Computed values

| formula | space group | functional | remark | energy of mixing from Li3PO4 and Li3PS4 in the I-42m structure [meV/atom] |
|---|---|---|---|---|
| Li3PS3O | Cm | PBEsol | doubtful: the cell and its end members may not have kept one structure | 27.19 |